DFT results

We ran transition-state theory on r2SCAN+rVV10 on trimethylindium adsorbed on a full inhibitor layer of butanethiol (bound by BuSH + OH* → C4H9S* + H2O; 3.3 per nm²) on amorphous HfO2 with 6.7 OH per nm² (1.19 nm² cell, gas at 10 Pa) (remark: not checked against measurements; one patch of a glass that a learned potential made; with estimated vibrations) and found that its log₁₀ of the equilibrium fractional surface coverage of the undissociated molecule at 250 °C, reactions excluded is -5.7.